{"formula": "Ag_Al at the Σ3 (111)[1-10] STGB in CsCl-type RhAl", "case": "0.61 nm² per solute atom", "xc": "r2SCAN", "remark": "not checked against measurements", "min E_seg vs. substitutional solute in bulk RhAl (E_seg < 0: segregation favored) [eV]": -0.48}